DFT results

| Formula | Space group | Functional | Remark | Highest optical phonon frequency at Γ [1/cm] |
|---|---|---|---|---|
| Si6GeC5 | P31m | HSE06 hybrid DFT | without LO-TO splitting | 828 |